Task: estimate the WC result for ordered Hf0.25Zr0.75O2 (space group I-42m).
Answer: energy of mixing from HfO2 and ZrO2 in the P42/nmc structure 0.166 meV/atom